Simulation summary

When the (100) surface of LiTi3CN3 [Pm-3m] is calculated with DFT-r2SCAN, the surface energy σ is 1.36 J/m2.